Computed values

| crystal | space group | system | theory | remark | result |
|---|---|---|---|---|---|
| tetragonal Sr-Ir-Pt-Ga compound Sr2IrPt3Ga4 | #115 | neutral antisite Ga on the Pt sublattice (Ga_Pt) (4-fold site), supercell size: 30 atoms | PBEsol | doubtful: it relaxed to a cell whose proportions differ from the given one's by over 8% | electronic density of states near the Fermi level (within about 0.4 eV) 0.475 states/eV per atom |
| hexagonal Mg-Pd-Au compound MgPd3Au3(10-11) | #176 | slab thickness = 7.6 Å | WC | - | theoretical band gap E_g 0.00 eV |
| tetragonal Hf-Zn-Ga compound HfZnGa6 | #123 | neutral Hf vacancy (V_Hf), supercell size: 32 atoms | PBEsol | - | electronic density of states near the Fermi level (within about 0.4 eV) 0.398 states/eV per atom |
| rhombohedral indium aluminum selenide (InAlSe3) | #160 | freestanding sheet, 1-layer | TASK | doubtful | valence band maximum below the vacuum level 6.70 eV |
| triclinic La-Rh-Al compound LaRhAl11 | #2 | neutral Rh self-interstitial (Rh_i), supercell size: 26 atoms | r2SCAN | - | electronic density of states near the Fermi level (within about 0.4 eV) 0.361 states/eV per atom |
| Hf3PtS8 | - | neutral Hf vacancy (site 1 of 2) in a sheet, 36-atom cell | vdW-DF2 | - | valence band maximum below the vacuum level 5.92 eV |
| hexagonal Sc-Ir-Rh-Sn compound Sc3IrRh2Sn3(10-10) | #189 | slab thickness = 12.8 Å | HSE06 | - | electronic density of states near the Fermi level (within about 0.2 eV) 0.537 states/eV per atom |
| tetragonal Zr-Ru-Cu compound Zr5Ru4Cu | #123 | - | r2SCAN+SOC | - | electronic density of states near the Fermi level (within about 0.2 eV) 0.432 states/eV per atom |
| MgPtPdAg | Pmmm | neutral Ag-on-Pt antisite, 32-atom cell | LDA | - | electronic density of states near the Fermi level (within about 0.4 eV) 0.375 states/eV per atom |
| tetragonal thallium copper nickel fluoride (Tl2CuNiF6) | #123 | neutral Tl vacancy (V_Tl), 30-atom simulation cell, with respect to the elemental phases | PBEsol | not the ground state; doubtful | formation energy 2.26 eV |
| rhombohedral Pt-Ni-Cu compound PtNi2Cu3(0001) | #166 | slab thickness = 18.8 Å | EAM (force field) | - | γ_surf 2.05 J/m2 |
| triclinic tantalum titanium vanadium carbide (Ta3Ti2VC6) | #2 | Nb replacing Ta (Nb_Ta) (site 2 of 2), 1 of 6 replaced | r2SCAN | - | electronic density of states near the Fermi level (within about 0.4 eV) 0.341 states/eV per atom |
| hexagonal niobium gold zinc carbide (Nb4AuZnC2) | #187 | neutral antisite Zn on the Au sublattice (Zn_Au), 32-atom simulation cell, with respect to the elemental phases | HSE06 | doubtful: it includes the strain energy of another functional's geometry | formation energy 0.06 eV |
| CdPSe2S | - | Sb replacing Se (Sb_Se) in a sheet, 1 of 12 replaced | HSE06 | - | theoretical largest energy gap near the Fermi level 1.663 eV; theoretical E_LUMO − E_HOMO 0.000 eV |
| tetragonal Zr-Rh-Ga compound Zr4RhGa(100) | #97 | slab thickness = 16.6 Å | r2SCAN | - | mean distance to the closest neighbouring atom 2.728 angstrom; geometric slab thickness excluding atomic radii 14.86 angstrom; shortest interatomic distance 2.546 angstrom |
| hexagonal SnSSe | #186 | freestanding sheet, 3-layer | rev-vdW-DF2 | - | hole eff. mass (directional harmonic avg.) 0.391 m_0 |
| monoclinic scandium cobalt antimonide (Sc4CoSb) | #15 | (001) slab, slab thickness = 12.6 Å | r2SCAN | - | WF 3.21 eV |
| Rb2TeSe2 | Cmc21 | - | r2SCAN | - | enthalpy of formation -0.99 eV per atom |
| tetragonal Cr-Pt compound CrPt3 | #139 | Co replacing Pt (Co_Pt) (site 1 of 2), 1 of 24 replaced | PBEsol+DMFT | - | maximum dynamically screened moment of a d shell in the paramagnetic state 3.407 μB; highest instantaneous on-site magnetic moment of the d electrons 3.683 μB |
| HfZr2Pd4As4 | P1 | neutral Zr interstitial, 33-atom cell, from the pure elements | PBEsol | - | formation energy -1.93 eV |
| As2O3 | - | sheet | HSE06 | - | unit-cell edge length a 4.654 angstrom; unit-cell edge length b 8.301 angstrom; geometric thickness (center to center of the outermost atoms) 2.093 angstrom |
| monoclinic Pt3TaTeSe7 | #6 | - | r2SCAN+D3(BJ) | - | unit-cell edge length a 5.865 angstrom; unit-cell edge length b 3.688 angstrom; unit-cell parameter c 12.59 angstrom; volumetric mass density 8.825 g/cm³; mean distance to the closest neighbouring atom 2.521 angstrom; angle β between the conventional lattice vectors a and c 91.12 ° |
| tetragonal palladium nickel sulfide (PdNi2S4) | #141 | neutral Ni vacancy (V_Ni), 28-atom simulation cell, with respect to the elemental phases | PBEsol | - | formation energy 2.71 eV |
| tetragonal Zr-Au-In compound Zr4AuIn3 | #123 | - | HSE06 | doubtful: it includes the strain energy of another functional's geometry | enthalpy of formation -0.44 eV per atom |